Computed values

crystal  symmetry  case  experiment  functional  remark  result
Cd$_{8}$SeS$_{3}$Te$_{4}$  Pm, No. 6  -  -  HSE06  -  calculated bandgap energy 0.9 eV
BeCd4Te5  I-4  -  -  PET-MAD-S 1.6 (machine-learned potential)  -  polycrystalline shear modulus in the Voigt-Reuss-Hill approximation 16.29 GPa; E$_{VRH}$ 43.19 GPa; elastic stiffness constant C$_{11}$ 59.06 GPa; elastic stiffness constant C$_{12}$ 29.65 GPa; elastic stiffness constant C$_{13}$ 34.86 GPa; elastic stiffness constant C$_{33}$ 54.57 GPa
RhPtCuAl$_{6}$  P4mm, No. 99  -  -  BLYP  -  density of states within about 0.2 eV of the Fermi energy 0.424 states/eV per atom
Na$_{2}$Zn$_{2}$AsP  P$\bar{4}$m2, No. 115  -  -  PBEsol  -  polycrystalline shear modulus in the Voigt-Reuss-Hill approximation 17.32 GPa; E$_{VRH}$ 46.77 GPa; elastic stiffness constant C$_{11}$ 77.09 GPa; elastic stiffness constant C$_{12}$ 51.60 GPa; elastic stiffness constant C$_{13}$ 27.08 GPa
NiN$_{4}$H$_{6}$O$_{4}$  C2/m, No. 12  at 6 GPa  -  r²SCAN+rVV10  -  atomic volume 7 A^3/atom
PdNi$_{2}$In  P4/mmm, No. 123  -  -  v2-sregTM  -  magnetic moment 0.2 μ_B/atom
Sr3Zn2Sn2  Immm  -  -  SevenNet-0 (machine-learned potential)  -  polycrystalline shear modulus in the Voigt-Reuss-Hill approximation 11.34 GPa; E$_{VRH}$ 30.51 GPa; ν$_{H}$ 0.345; longitudinal acoustic velocity (polycrystalline average) 3.177 km s⁻¹; transverse acoustic velocity v$_{T}$ in polycrystalline form 1.545 km s⁻¹; Debye temperature derived from elastic moduli 163.6 K
BaSrGeS$_{4}$  P2$_{1}$/m, No. 11  -  -  r2SCAN  -  enthalpy of formation -1.7 eV atom⁻¹
Ba$_{3}$As$_{2}$S$_{8}$  P$\bar{3}$m1, No. 164  +1.5% biaxial strain in the (0001) plane  -  HLE16  doubtful  orientationally averaged effective hole mass (harmonic average) 1.068 mₑ
U$_{3}$O$_{8}$  P$\bar{6}$2m, No. 189  started as Amm2  -  HSE12s  -  maximum local spin moment 0.602 μB
MgHg$_{5}$Te$_{6}$  R32, No. 155  -  -  SevenNet-l3i5 (machine-learned potential)  -  atomic volume 36 A^3/atom
Zn$_{6}$SSe$_{2}$Te$_{3}$  Aem2, No. 39  -  -  PBEsol  -  enthalpy of formation -0.5 eV atom⁻¹
Cr$_{3}$B$_{4}$  Immm, No. 71  -  formation enthalpy = -281.2 kJ/mol (orthorhombic, 298 K)  MACE-MPA-0 (machine-learned potential)  -  enthalpy of formation -0.5 eV atom⁻¹
Sr$_{4}$PBiSe  I4mm, No. 107  -  -  LDA  -  atomic volume 35 A^3/atom
ScZrSnN  P$\bar{6}$m2, No. 187  on the lattice of ScTiSnN  -  HSE06  -  calculated bandgap energy 0.0 eV
Ca$_{2}$BiTaO$_{6}$  Fm$\bar{3}$m, No. 225  -  -  HSE06  -  calculated bandgap energy 2.9 eV